Computed values

Formula	Case	Method	Remark	ω_harm [1/cm]
alpha-cristobalite SiO₂ (101) surface carrying 4.9 × 10¹⁴ single silanols/cm²	loss peak (mostly the O-H stretch of weakly hydrogen-bonded OH bonded to Si) in the infrared difference spectrum (after less before, reacting groups only, field normal to the surface, 20 cm-1 line width) of the step O-SiMe3* + SiH2Cl2 → O-SiH2Cl* + SiMe3Cl (earlier: SiMe3(NMe2) binds at O-H and loses NMe2 as HNMe2), cell area 1.6 nm²	r2SCAN+rVV10	such values missed their lab check in r2SCAN+rVV10; the product may have lower forms	3695